harmonic transition-state theory on RPBE//rev-vdW-DF2 predicts that the H-transfer step from adsorbed COOH to the Ru(10-11) surface, COOH* → CO2* + H* has a decadic logarithm of the forward rate coefficient in s⁻¹ at 200 °C of 6.9, a decadic logarithm of the forward rate coefficient in s⁻¹ at 300 °C of 8.0, a decadic logarithm of the forward rate coefficient in s⁻¹ at 400 °C of 8.9 and a log10 kb (s⁻¹ per site, unit coverages) at 300 °C of 5.6. harmonic transition-state theory on optB88-vdW//rev-vdW-DF2 gives the reaction CF3CO* → CF3* + CO* on Rh(111) precovered with 6.0 O per nm² (1.01 nm² cell) (remark: the same calculation in rev-vdW-DF2 missed its lab check on clean surfaces' barriers; the layer rearranges into a higher form than its reference, and a lower one may exist) a decadic logarithm of the forward rate coefficient in s⁻¹ at 200 °C of -2.5, a decadic logarithm of the forward rate coefficient in s⁻¹ at 300 °C of 0.5, a decadic logarithm of the forward rate coefficient in s⁻¹ at 400 °C of 2.6 and a log10 kb (s⁻¹ per site, unit coverages) at 300 °C of -9.4. harmonic transition-state theory on RPBE//rev-vdW-DF2 predicts that the reaction MoCp(CO)(NO)* → MoCp(CO)* + NO* on Mo(110) (remark: an earlier saddle may be higher) has a decadic logarithm of the forward rate coefficient in s⁻¹ at 200 °C of 4.4, a decadic logarithm of the forward rate coefficient in s⁻¹ at 300 °C of 5.9 and a decadic logarithm of the forward rate coefficient in s⁻¹ at 400 °C of 7.0.